DFT results

A neutral vacant Nb site (next to 6 Mo, 6 Nb and 2 W) in Mo5W2Nb5 (C2/m) (36-atom cell) was studied in r²SCAN+SOC, where its D(E) averaged from about 0.4 eV below to about 0.4 eV above E_F equals 0.661 states/eV per atom.
S on the Se site (6-fold site) in Sb10Se3 (R-3m) (1 in 12) was studied in r²SCAN+D3(BJ), where its D(E) averaged from about 0.4 eV below to about 0.4 eV above E_F equals 0.143 states/eV per atom.
Sn7CdO8 (Pmm2) was studied in r2SCAN meta-GGA, where its D(E) averaged from about 0.4 eV below to about 0.4 eV above E_F equals 0.095 states/eV per atom.
A neutral vacant Cu site (4-fold site) in Cu3AgSr2As4 (P-4m2) (30-atom cell) was studied in r²SCAN+D3(BJ), where its D(E) averaged from about 0.4 eV below to about 0.4 eV above E_F equals 0.359 states/eV per atom.